Within MS2, stannite Ag<sub>2</sub>ZnSiSe<sub>4</sub> (#121) is found to have a calculated bandgap of 0.72 eV.